Computed values

optB86b-vdW predicts that a vertical heterostructure of one PtS2 monolayer on one polar α-In2Se3-type Ga2Te3 monolayer (cells: 2×2 on √3×√3, twist: 30°, polar layer: strained to match, dipole toward PtS2, fourfold side at the interface) (remark: not checked against measurements; rough, as the gap is nearly or fully closed) has an electrostatic potential step (vacuum above minus below) of 0.394 V.
optB86b-vdW gives a vertical heterostructure of one HfSe2 monolayer on one polar α-In2Se3-type In2Te3 monolayer ((2×2)/(√3×√3)R30° supercell, polar layer strained to match, polarization pointing away from HfSe2 on its octahedral side) (remark: not checked against measurements) an electrostatic potential step (vacuum above minus below) of -0.947 V.